DFT results

| Formula | Space group | Method | Result |
|---|---|---|---|
| La2TiIr4Si3 | P-4m2 | r²SCAN | imaginary part of the interband dielectric function at 0.5 eV 45; imaginary part of the interband dielectric function at 0.75 eV 37; imaginary part of the interband dielectric function at 1 eV 25; imaginary part of the interband dielectric function at 1.25 eV 19; imaginary part of the interband dielectric function at 1.5 eV 16; imaginary part of the interband dielectric function at 2 eV 15 |
| LiHfAu | P4/nmm | r²SCAN | imaginary part of the interband dielectric function at 3 eV 16; imaginary part of the interband dielectric function at 5 eV 5.0 |
| gamma-brass Ir2Zn11 | - | r²SCAN | imaginary part of the interband dielectric function at 0.5 eV 57; imaginary part of the interband dielectric function at 0.75 eV 23; imaginary part of the interband dielectric function at 1 eV 11; imaginary part of the interband dielectric function at 1.25 eV 11; imaginary part of the interband dielectric function at 1.5 eV 14; imaginary part of the interband dielectric function at 2 eV 29 |
| VPt2Zn | P4/mmm | r²SCAN | imaginary part of the interband dielectric function at 3 eV 18; imaginary part of the interband dielectric function at 5 eV 9.1 |
| Ta2NbRu3 | P4/mmm | r²SCAN | imaginary part of the interband dielectric function at 3 eV 28; imaginary part of the interband dielectric function at 5 eV 16 |
| TiV2W | F-43m | r²SCAN | imaginary part of the interband dielectric function at 3 eV 19; imaginary part of the interband dielectric function at 5 eV 13 |
| La5Zn4Ge | P4/mmm | r²SCAN | imaginary part of the interband dielectric function at 3 eV 10; imaginary part of the interband dielectric function at 5 eV 6.3 |
| LaMg3Ni2 | C2/m | r²SCAN | imaginary part of the interband dielectric function at 3 eV 10; imaginary part of the interband dielectric function at 5 eV 3.7 |
| BaMg4Sn2 | P4_2/mnm | r²SCAN | imaginary part of the interband dielectric function at 3 eV 14; imaginary part of the interband dielectric function at 5 eV 4.3 |
| ordered MgIn0.5Al0.5 | R-3m | r²SCAN | imaginary part of the interband dielectric function at 0.5 eV 91; imaginary part of the interband dielectric function at 0.75 eV 52; imaginary part of the interband dielectric function at 1 eV 28; imaginary part of the interband dielectric function at 1.25 eV 22; imaginary part of the interband dielectric function at 1.5 eV 15; imaginary part of the interband dielectric function at 2 eV 32 |
| MgRuRhSb | F-43m | r²SCAN | imaginary part of the interband dielectric function at 3 eV 15; imaginary part of the interband dielectric function at 5 eV 11 |
| CaRu2Ge2 | I4/mmm | r²SCAN | imaginary part of the interband dielectric function at 0.5 eV 40; imaginary part of the interband dielectric function at 0.75 eV 35; imaginary part of the interband dielectric function at 1 eV 32; imaginary part of the interband dielectric function at 1.25 eV 19; imaginary part of the interband dielectric function at 1.5 eV 16; imaginary part of the interband dielectric function at 2 eV 15 |